Calculated properties

La2Ga3 (space group Cmcm), interstitial N / r2SCAN meta-GGA / change in total magnetic moment of the cell on adding one N atom: 0.00 μ_B
hexagonal Pr4Th3Ni3 (space group P63mc, No. 186), N_i / r2SCAN meta-GGA (remark: 4f moments left out) / change in total magnetic moment of the cell on adding one N atom: 0.00 μ_B
cubic Hf3Cu2Ga (space group Fd-3m, No. 227), N_i / r2SCAN meta-GGA / change in total magnetic moment of the cell on adding one N atom: 0.00 μ_B
orthorhombic LaY2Co (space group Pnma, No. 62), N_i / r2SCAN meta-GGA / change in total magnetic moment of the cell on adding one N atom: -0.34 μ_B